Calculations on Mo3Co4Ni5 [P4/mmm] (-2.25% uniaxial strain along [110]) with EAM (force field) (remark: doubtful) yield a mean atomic volume of 12.0 Å3/atom.
In the lab, unstrained Ru (hexagonal close packed, P63/mmc) shows a density of 12.2 g/cm³. With r2SCAN, we obtain for fcc ruthenium (+0.5% biaxial strain in the (111) plane) an a-axis lattice constant of 3.795 angstrom, a volumetric mass density of 12.29 g/cc, a mean nearest-neighbour distance of 2.677 angstrom, a shortest center-to-vertex distance in the Ru coordination polyhedron of 2.677 angstrom, a maximum distance from Ru to its first-shell neighbors of 2.690 angstrom and an ε_zz (z normal to the (111) plane) of -0.262 %.